First-principles data

Formula & Case & Method & Remark & Result \\
\hline
a free-standing (10-10) film of 6 cation layers cut from wurtzite (P63mc) ZnO & 2×1 cell, bare, doped with 1 In for Zn and 1 N for O per 34 Å² cell, dopants in the second cation layer & r²SCAN on r²SCAN+rVV10 geometries & not checked against measurements & solution energy (taking up bixbyite In2O3 and NH3 and giving off wurtzite ZnO and H2O) 2.059 eV per In; doping-induced shift of the dopant-side vacuum level relative to the far-side vacuum level 0.00 eV \\
a free-standing (110) film of 6 cation layers cut from rutile (P42/mnm) TiO2 & 2×1 cell, bare, doped with 2 In for Ti and 1 O vacancy per 38 Å² cell, dopants in the middle layers & LDA on r²SCAN+rVV10 geometries & not checked against measurements & solution energy (taking up bixbyite In2O3 and giving off rutile TiO2) 1.328 eV per In; absolute change on doping in the vacuum-level difference between the two faces 0.22 eV \\